DFT results

compound  space group  functional  remark  result
cubic AlP(110)/tetragonal CuGaS2(110)  -  r2SCAN+rVV10  -  separation work 1.89 J/m²; d_min (film–substrate) 2.23 Å; interface dipole potential step ΔV -0.0602 eV
TiSi2(010) (Cmcm)/tetragonal InGaAs2(100) [zincblende (110)]  -  r2SCAN+rVV10  -  d_min (film–substrate) 2.41 Å; interface dipole potential step ΔV -1.02 eV
1L-PtSSe/1L-HgI2  -  r2SCAN+rVV10  -  interface binding energy 10.5 meV Å⁻²; interlayer separation 3.58 Å; potential step due to the interface dipole 0.0130 eV
I4/m Ga2Te5(121) on Fddd SrN6(001)  -  r2SCAN+rVV10  -  separation work 0.311 J/m²; d_min (film–substrate) 2.17 Å; interface dipole potential step ΔV 0.367 eV
cubic SrO(100) with a cubic InSb(110) overlayer  -  r2SCAN+rVV10 with HSE06 band edges  -  valence-band edge of the film above that of the substrate 2.25 eV; conduction-band edge of the film above that of the substrate -2.43 eV
Fm-3m VN(100) on Fm-3m TaN(100)  -  r2SCAN+rVV10  -  separation work 1.85 J/m²; d_min (film–substrate) 2.02 Å; work function of the film minus that of the substrate 0.769 eV
Pnna BiTaO4(010) on P42/mnm SnO2(101)  -  r2SCAN+rVV10 with HSE06 band edges  -  valence-band edge of the film above that of the substrate 0.347 eV; conduction-band edge of the film above that of the substrate 1.71 eV
R32 Ni3S2(10-11) on Fdd2 Sr3P4(110)  -  r2SCAN+rVV10  -  d_min (film–substrate) 2.19 Å; interface dipole potential step ΔV 1.82 eV
Pm-3n Nb3Ge(110) on I23 Bi12SiO20(110)  -  r2SCAN+rVV10 with HSE06 band edges  this method failed a lab check: a barrier's change between two metals on one substrate  n-type Schottky barrier height 1.33 eV; p-type Schottky barrier height 2.04 eV
AlAs0.6875P0.3125/GaAs on GaAs(001)  -  HSE06+SOC  -  conduction-band edge of the second layer above that of the first layer 0.0624 eV; valence-band edge of the first layer above that of the second layer -0.688 eV; calculated bandgap of the first layer 1.93 eV; calculated bandgap of the second layer 1.30 eV
cubic Ta(100)/orthorhombic AgCd2GaS4(100)  -  r2SCAN+rVV10  this method failed a lab check: work of separation  separation work 3.11 J/m²
Fdd2 Ba3P4(010) on R-3m Sr2NBr(10-14)  -  r2SCAN+rVV10  -  separation work 0.455 J/m²; d_min (film–substrate) 2.79 Å; interface dipole potential step ΔV 0.256 eV
hexagonal NiSb(0001)/orthorhombic Y3GaO6(110)  -  r2SCAN+rVV10  -  d_min (film–substrate) 1.90 Å; interface dipole potential step ΔV 1.82 eV
NbFeSb half-Heusler  -  DFT-r2SCAN  -  strain ε of the best symmetry-retaining coincidence lattice with GaN(0001) 12.3 %; minimum matching area on GaN(0001) within 2% lattice mismatch 61 Å²; misfit strain for the best simple symmetry-preserving match to GaN(0001) 24.0 %; misfit strain for the best simple lattice match to GaN(0001) 16.8 %
I4/mmm Pt2Si(101) on F-43m AlP(110)  -  r2SCAN+rVV10 with HSE06 band edges  this method failed a lab check: a barrier's change between two metals on one substrate  n-type Schottky barrier height 0.941 eV; p-type Schottky barrier height 1.32 eV
hexagonal Nb4AlC3(0001) on a tetragonal AlGaAs2(100) [zincblende (110)] substrate  -  r2SCAN+rVV10 with HSE06 band edges  this method failed a lab check: a barrier's change between two metals on one substrate  n-type Schottky barrier height 0.581 eV; p-type Schottky barrier height 1.17 eV
1L-YOBr/1L-SnS  -  r2SCAN+rVV10  -  interface binding energy 12.6 meV Å⁻²; interlayer separation 3.52 Å; potential step due to the interface dipole -0.144 eV
Sc6Pd7Al16  Fm-3m  DFT-r2SCAN  -  energy liberated by reaction with solid Al 0.34 eV per Al atom; first-step aluminum uptake by weight of starting material 21.1 %
cubic PbF2(110) with a tetragonal AlInAs2(100) [zincblende (110)] overlayer  -  r2SCAN+rVV10 with HSE06 band edges  -  valence-band edge of the film above that of the substrate 3.33 eV; conduction-band edge of the film above that of the substrate -0.704 eV
La2HgO4  Pnma  DFT-r2SCAN  -  r2SCAN high-frequency relative permittivity 4.23
cubic Cu(111) on a monoclinic CuNbO3(021) substrate  -  r2SCAN+rVV10 with HSE06 band edges  this method failed a lab check: a barrier's change between two metals on one substrate  n-type Schottky barrier height 0.399 eV; p-type Schottky barrier height 1.84 eV
TaSi2/InP(100) contact  -  DFT-r2SCAN  -  interfacial energy γ 1.41 J/m²
tetragonal W5Si3(110) on a cubic InP(110) substrate  -  r2SCAN+rVV10 with HSE06 band edges  this method failed a lab check: a barrier's change between two metals on one substrate  n-type Schottky barrier height 0.522 eV; p-type Schottky barrier height 0.859 eV
Fd-3m Lu2Sn2O7(110) on R3m GeTe(11-20)  -  r2SCAN+rVV10 with HSE06 band edges  -  valence-band edge of the film above that of the substrate -4.00 eV; conduction-band edge of the film above that of the substrate -0.254 eV